First-principles data

compound	symmetry	case	method	remark	enthalpy of formation [eV per atom]	experiment
monoclinic Hf4ZrTiN6	C2/m	-	DFT (PBE)	doubtful: it includes the strain energy of another functional's geometry	-1.74	-
tetragonal KSrCl3	P4/mbm	-	DFT (r2SCAN)	-	-2.54	-
Al2PAs	R3m	-	DFT-LDA	doubtful: it includes the strain energy of another functional's geometry	-0.52	-
orthorhombic Al2GaAs3	Imm2	-	MACE-MPA-0 (machine-learned potential)	-	-0.44	-
monoclinic Ta5Nb2C7	C2/m	-	DFT (PBE)	doubtful: it includes the strain energy of another functional's geometry	-0.68	-
monoclinic CdZnCl4	C2/m	2D sheet, 1L nanosheet	DFT-LDA	doubtful: it includes the strain energy of another functional's geometry	-1.22	-
tetragonal LaFeSi	P4/nmm	-	DFT (r2SCAN)	doubtful: it includes the strain energy of another functional's geometry	-0.42	-
cubic In4Sb3As	P-43m	-	revPBE	-	-0.16	-
trigonal GaBNSb	P3m1	-	MS2	doubtful: it includes the strain energy of another functional's geometry	0.10	-
hexagonal boron nitride	P-6m2	2D sheet, 1L nanosheet	r²SCAN+rVV10	-	-1.35	-
orthorhombic Cd3SSe2	Immm	-	DFT-LDA	doubtful: it includes the strain energy of another functional's geometry	-0.48	-
Ni2GeSi	Pmc21	-	DFT (PBEsol)	-	-0.47	-
Li2CdGeO4	C2221	-	DFT (PBE)	-	-1.76	-
NbWTeS3	-	sheet	DFT (PBEsol)	-	-0.81	-
MnP-type NiSi	Pnma	-	DFT (PBE)	doubtful: it includes the strain energy of another functional's geometry	-0.48	formation enthalpy -20.6 kcal/mol (298 K)
rhombohedral Sn4S5Te3	R3m	-	SCAN	doubtful: it includes the strain energy of another functional's geometry	-0.26	-
orthorhombic Cs2SnBr3I3	Fmm2	-	WC	doubtful: it includes the strain energy of another functional's geometry	-1.24	-
monoclinic Sc4In2GaAlN8	Cm	-	PET-MAD-S 1.6+D3(BJ) (machine-learned potential)	-	-1.34	-
CdP2SnS6	R-3	sheet, 1 layer	rev-vdW-DF2	-	-0.40	-
hexagonal Nb3CN2	P6_322	-	DFT (PBEsol)	-	-1.10	-
monoclinic In3Se2S	Cm	2D sheet, 1L nanosheet	SevenNet-0+D3(BJ) (machine-learned potential)	-	-0.47	-
trigonal Ga5AlN6	P31m	-	PBEsol+D3(BJ)	doubtful: it includes the strain energy of another functional's geometry	-0.74	-
β-YDS	C2/m	-	MS2	doubtful: it includes the strain energy of another functional's geometry	-3.41	-
orthorhombic TiSnS4	Imma	-	DFT (r2SCAN)	-	-0.94	-